| Compound | Symmetry | System | Theory | Remark | Result |
|---|---|---|---|---|---|
| Zn11CoMg | P-1 | Sn on the Zn site (SnZn) (next to 1 Co, 2 Mg and 9 Zn), site fraction 1/22 | rev-vdW-DF2 | - | electronic density of states near the Fermi level (within about 0.4 eV) 0.337 states/eV per atom |
| NiAu2Sn4 | C2/m | (110) surface, 7.7 Å film | HSE06 hybrid DFT | - | electronic density of states near the Fermi level (within about 0.2 eV) 0.380 states/eV per atom |
| Sn3AsTe2 | C2/m | (001) surface, film 13.1 angstroms in thickness | r2SCAN+rVV10 | doubtful: it includes the strain energy of another functional's geometry | E_surf 0.35 J/m² |
| Y4SiGeS2 | I-4m2 | - | SOGGA | - | electronic density of states near the Fermi level (within about 0.4 eV) 0.275 states/eV per atom |